Calculated properties

Task: estimate the PBEsol ΔSCF on r²SCAN+rVV10 geometries result for a surface Hf atom (bonded to 6 O, and to N of the adsorbate; 3.0 Å below the adsorbate-free surface's top heavy atom) beside reacted Sn(NMe2)4 (turned into C8H25N4Sn (with H from the slab, on Hf and O)) on amorphous HfO2 with 6.7 OH per nm² (coverage 0.84 per nm²) (remark: its lab check passed, but had no case like this; one small patch, and a learned potential made the glass; its calibration, in a metal, may not carry over; other products may be lower; less sure for a transition metal in a compound).
Answer: core-level Hf 4f7/2 binding energy (from the vacuum level of the adsorbate-free surface, calibrated to one measured line) 20.52 eV

Q: What does RPBE ΔSCF on r²SCAN+rVV10 geometries give for a Hf atom (bonded to 12 C) of intact adsorbed HfCp2Me2 on pristine Ru(0001) (0.99 nm⁻² coverage) (remark: its lab check passed, but had no case like this; its calibration, in a metal, may not carry over; at best metastable, as a reacted form is lower; a charge-transfer final state, so the main line may lie higher; less sure for a transition metal in a compound)?
A: The core-level Hf 4f7/2 binding energy (from the Fermi level, calibrated to one measured line) is 15.68 eV.

Task: estimate the r²SCAN ΔSCF on r²SCAN+rVV10 geometries result for a Hf atom (in C6H16HfN2; bonded to 2 N, and to 3 O of the surface) of reacted Hf(NEtMe)4 (split into C6H16HfN2 (on O and Si) and 2 × C3H8N (on Si)) on dried amorphous SiO2, with strained, exposed Si and 1.4 free OH per nm² (coverage 0.69 per nm²) (remark: its lab check passed, but had no case like this; one small patch, and a learned potential made the glass; the surface is metastable, as it has a lower form; its calibration, in a metal, may not carry over; other products may be lower; less sure for a transition metal in a compound).
Answer: core-level Hf 4f7/2 binding energy (from the vacuum level of the adsorbate-free surface, calibrated to one measured line) 21.35 eV

Q: What does r²SCAN ΔSCF on r²SCAN+rVV10 geometries give for a Hf atom (in C12H30HfN3; bonded to 3 N, and to 2 N of the surface) of the adsorbed product of the step N-H* + Hf(NEt2)4 → N-Hf(NEt2)3* + HNEt2 on (0001)-oriented β-Si₃N₄ with surface concentrations of 6.0 × 10¹⁴ NH₂/cm² and 6.0 × 10¹⁴ NH/cm² (0.67 nm⁻² coverage) (remark: its lab check passed, but had no case like this; its calibration, in a metal, may not carry over; the product may have lower forms; less sure for a transition metal in a compound)?
A: The core-level Hf 4f7/2 binding energy (from the vacuum level of the adsorbate-free surface, calibrated to one measured line) is 19.33 eV.